Co5Al (P-62m), -2% biaxial strain in the (0001) plane by EAM (force field) => strain energy Es 11.60 meV/atom, average of the two in-plane principal stresses (tension taken as positive) -9.233 GPa
AgCu3 (C2/m, monoclinic), under biaxial strain of -1.2% in the (001) plane by EAM (force field) => strain energy Es 1.964 meV/atom, average of the two in-plane principal stresses (tension taken as positive) -1.988 GPa